We ran r2SCAN+U on cobalt oxyfluoride [P4_2/m, tetragonal] and found that its largest atomic moment is 2.83 μB, its magnetisation is 0.00 T and its lead of parallel spins over the best other order is -252.7 meV per magnetic atom.
We ran HSEsol on CuSiB6 [Aea2] and found that its volume is 9 Å³/atom.
We ran r2SCAN+U on CoMnFe2O6 [R3, rhombohedral] and found that its energy above competing phases is 47 meV/atom.
We ran DFT (r2SCAN) on BaCaTi2N4 [P4/nmm, tetragonal] and found that its density is 4.63 g/cm³, its energy above competing phases is 18 meV/atom and its cohesive energy is 5.65 eV/atom.
We ran r2SCAN+U on La2NiFeO6 [P2_1/c, monoclinic] and found that its density is 6.85 g/cm³, its energy above competing phases is 9 meV/atom and its states at Fermi level is 0.12 per eV per atom.
We ran r2SCAN+U on SrCo3I8 [P-3m1, trigonal] and found that its net moment is 0.0 μB/atom.
We ran r2SCAN+rVV10 on IrBrCl2 [C2/m, monoclinic] and found that its energy of formation is -0.6 eV/atom.
When NaTlSe2 [R-3m, rhombohedral] is calculated with DFT (r2SCAN), the energy of formation is -0.7 eV/atom.
When zinc telluride [Pa-3, cubic] is calculated with DFT-PBE, the net moment is 0.0 μB/atom.
When Sr2Sb [I4/mmm, tetragonal] is calculated with DFT (r2SCAN), the energy of formation is -1.1 eV/atom.
We ran DFT (r2SCAN) on CoMnS2 [Pmn2_1, orthorhombic] and found that its energy of formation is -0.8 eV/atom.
We ran r2SCAN+U on Cd2Ni3F15 [P1, triclinic] and found that its energy of formation is -1.9 eV/atom.
We ran hybrid DFT (HSE06) on CsTl2GaF6 [P2_1/m, monoclinic] and found that its net moment is 0.0 μB/atom.
When HfMn4P2 [P42/mnm] is calculated with DFT (r2SCAN), the computed band gap is 0.0 eV.
When CaTiN2 [Pmmn, orthorhombic] is calculated with DFT-PBE, the density is 3.55 g/cm³, the energy above competing phases is -97 meV/atom and the cohesive energy is 5.84 eV/atom.
We ran DFT (r2SCAN) on K4Al6O11 [R3, rhombohedral] and found that its net moment is 0.0 μB/atom.